amorphous SiO2 with a surface OH density of 4.1 nm⁻², C atom (in a molecule with no bond to the surface; bonded to 2 H and 2 C; 1.3 Å below the adsorbate-free surface's top heavy atom) of intact adsorbed BuSH, coverage 0.69 per nm² by r²SCAN ΔSCF on r²SCAN+rVV10 geometries (remark: its lab check passed, but had no case like this; one small patch, and a learned potential made the glass; the surface is metastable, as it has a lower form) => binding energy Eb of the carbon 1s level with respect to the vacuum level of the surface without adsorbates (calibrated to one measured line) 289.86 eV